DFT results

With DFT (r2SCAN), we obtain for HfTi2PdNi3P4 (Pm) (+2% biaxial strain in the (001) plane) (remark: doubtful) a d_min(Pd–first shell) of 2.410 angstrom.